Al$_2$CoIr (P4/mmm), biaxially strained by +1% in the (001) plane | DFT (PBEsol) | cell volume per atom 12.5 Å3/atom
ordered BaAu$_2$SnSe$_{0.5}$S$_{2.5}$Te (P1) | PET-OMat-S+D3(BJ) (machine-learned potential) | K$_0$ 29 GPa
RuCu5Al4 (P3m1) | SevenNet-l3i5 (machine-learned potential) | shear modulus (VRH average) 39.63 GPa | E$_{VRH}$ 108.0 GPa | single-crystal elastic constant C11 206.2 GPa | single-crystal elastic constant C12 133.8 GPa | single-crystal elastic constant C13 86.09 GPa | single-crystal elastic constant C33 170.2 GPa
SnCo$_4$Sc$_8$Sb$_3$ (Cm) | PET-OMat-S (machine-learned potential) | K$_0$ 84 GPa